## AlCuRbF6 (P312)
DFT-LDA results
remark: doubtful: the average over energy may be far from the value at the Fermi level itself, and can even change the other way
N(E) within ~0.2 eV of EF: 0.580 states/eV per atom

## LuCa2SbO6 (C2/m)
PBEsol+D3 results
V/N: 13 Å³ per atom

## Pt7V (Fm-3m)
optPBE-vdW results
N(E) within ~0.2 eV of EF: 1.517 states/eV per atom
spin polarisation in the vicinity of the Fermi level: 28.45 %
largest local magnetic moment (spin contribution): 1.569 μB

## MoRe3O12 (Pmmm)
MACE-MPA-0 (machine-learned potential) results
modulus of rigidity (Hill average): 108.8 GPa
modulus of elasticity (Hill average): 277.6 GPa
polycrystalline Poisson's ratio ν (Hill average): 0.276
aggregate compressional wave velocity VP: 7.429 km/s
shear sound speed (polycrystalline): 4.133 km/s
Debye temperature ΘD from the average sound velocity: 571.3 K

## Ba3ScAlO6 (I4mm)
HSE06 hybrid DFT results
theoretical bandgap: 3.4 eV

## Rh2CoPtAl4 (R-3m)
MACE-MPA-0 (machine-learned potential) results
modulus of rigidity (Hill average): 67.36 GPa
modulus of elasticity (Hill average): 181.2 GPa
elastic constant C11: 311.1 GPa
elastic constant C12: 148.9 GPa
elastic constant C13: 127.2 GPa
elastic constant C33: 325.2 GPa

## Cd6MgS7 (R3m)
GAM results
remark: doubtful: it includes the strain energy of another functional's geometry
ΔHf: -0.6 eV atom⁻¹

## Zr2GeP3 (P-4m2)
PET-MAD-S 1.6 (machine-learned potential) results
elastic constant C44: 43.46 GPa
polycrystalline Poisson's ratio ν (Hill average): 0.259
aggregate compressional wave velocity VP: 5.994 km/s
shear sound speed (polycrystalline): 3.416 km/s
Debye temperature ΘD from the average sound velocity: 436.3 K